Calculated properties

According to r²SCAN, ScPrS₃ (Pnma, no. 62) has a nearest neighbours (Sc–S) of 2.55 Å and a nearest neighbours (Pr–S) of 2.85 Å. At the r²SCAN level, Tl₂K₃O₄ (C2/c, no. 15) shows a nearest neighbours (Tl–O) of 2.21 Å and a nearest neighbours (K–O) of 2.63 Å. According to r²SCAN, Ni₄MnZr (F4̄3m, no. 216) has a states at the Fermi level of 0.62 per eV per atom. According to r²SCAN, CoFe₄Ge₂ (R3̄m, no. 166) has a unscreened plasma energy of free electrons of 5.46 eV, a least unscreened plasma energy over polarisations of 4.85 eV, a plasmonic quality −ε1/ε2 at 633 nm of 0.07, a sunlight absorbed by an opaque piece of 41 %, a daylight through a 10 nm film of 23 % and a mean interband ε2 from 800 to 2500 nm of 23. At the r²SCAN level, Cu₂MgY₂ (Immm, no. 71) shows a reflectance (450 nm) of 49 %, a reflectance (550 nm) of 62 %, a reflectance (633 nm) of 67 % and a reflectance (650 nm) of 68 %. At the r²SCAN level, Ga₂Cu₄Sc (R3̄m, no. 166) shows a states at the Fermi level of 0.52 per eV per atom. According to r²SCAN, Zn₂NbHf₃ (P4/mmm, no. 123) has a field gradient Vzz (Nb) of 7.58 ×10²¹ V/m², a field gradient's asymmetry (Nb) of 0.00, a quadrupole coupling size (Nb) of 58.7 MHz, a highest NQR line (Nb) of 9.78 MHz, a field gradient Vzz (Zn) of -0.83 ×10²¹ V/m² and a field gradient's asymmetry (Zn) of 0.00. According to r²SCAN, Fe5RhAl6 (Cmmm) has a log moment slope with log volume of 1.33 and a hydrostatic bulk modulus of 146 GPa. According to r2SCAN+rVV10, CoLa₂S (Cmcm, no. 63) has a mean Bader charge (La) of 1.36 e, a mean Bader charge (Co) of -1.13 e and a mean Bader charge (S) of -1.59 e. According to HSE06, K2YNpTe4 (P2/m) has a computed least direct gap of 1.81 eV. At the r2SCAN+rVV10 level, C₄H₂KN₅O₆ (P2₁/c, no. 14) shows an elastic constant (C46) of -2.5 GPa. At the r2SCAN+U level, CeLiRb₂I₆ (Fm3̄m, no. 225) shows a field gradient Vzz (Rb) of 0.00 ×10²¹ V/m², a field gradient Vzz (Li) of 0.00 ×10²¹ V/m², a field gradient Vzz (Ce) of 0.00 ×10²¹ V/m², a field gradient Vzz (I) of 11.4 ×10²¹ V/m², a field gradient's asymmetry (I) of 0.00 and a quadrupole coupling size (I) of 190 MHz.